DFT results

MS2 run on BaCaTiSnO6 in F-43m, no. 216 (remark: doubtful) finished: electron effective mass = 3.36 m₀
SCAN run on Sr2CaSnO in P4/mmm finished: V/N = 25.6 Å3/atom
DFT (r2SCAN) run on Sc5FeS6 in P-31m (remark: not the ground state) finished: heat of formation = -1.85 eV/atom
hybrid DFT (HSE06) run on Ru2NiAl3 in P4/mmm finished: density of states within about 0.2 eV of the Fermi energy = 0.262 states/eV per atom
PBEsol+DMFT run on HfZr2TiO8 in Pm, no. 6, +2% biaxial strain parallel to (001) finished: maximum dynamically screened moment of a d shell in the paramagnetic state = 0.000 μ_B, largest equal-time local magnetic moment of any d shell = 1.177 μ_B
DFT-PBEsol run on LaBiRuAlO6 in R3, no. 146 finished: heat of formation = -2.16 eV/atom
PBE0 run on calcium tetrafluoroberyllate in I4_1/a, no. 88 finished: theoretical min. direct gap = 11.14 eV
AM05 run on ScZnPO in P4/nmm, no. 129 finished: electron effective mass = 1.22 m₀